Q: What does r2SCAN+rVV10 give for an F atom (bonded to Ti of the surface) of reacted octafluorocyclobutane (split into F (on Ti), C4F5 (on Ti) and 2 × F (on Si and Ti)) on clean (001) face of TiSi2 in the C54 structure (surface coverage 0.64 nm⁻²) (remark: the thin slab distorts; the surface is metastable, as it has a lower form; other products may be lower)?
A: The bond length F-Ti (to the surface) is 1.79 Å and the height above the adsorbate-free surface's top heavy atom is 1.9 Å.

Q: What does r2SCAN+rVV10 give for an F atom (bonded to Ti; one of 2 alike) of intact adsorbed TiF4 on bare (111)-oriented iridium surface (surface coverage 0.98 nm⁻²)?
A: The bond length F-Ti is 1.77 Å and the height above the adsorbate-free surface's top heavy atom is 3.2 Å.

Task: estimate the r2SCAN+rVV10 result for an F atom (bonded to Ti of the surface) of the adsorbed product of the step MoF6 → MoF5* + F* on clean TiN(100) (surface coverage 0.86 nm⁻²) (remark: the program warned about the relaxation's electronic state; may be in another magnetic state; the product may have lower forms).
Answer: bond length F-Ti (to the surface) 1.78 Å and height above the adsorbate-free surface's top heavy atom 2.0 Å

Task: estimate the r2SCAN+rVV10 result for an F atom (bonded to Ti; one of 2 alike) of intact adsorbed TiF4 on β-Si3N4(0001) with 6.0 NH2 and 6.0 NH per nm² (coverage 0.67 per nm²).
Answer: bond length F-Ti 1.83 Å and height above the adsorbate-free surface's top heavy atom 1.4 Å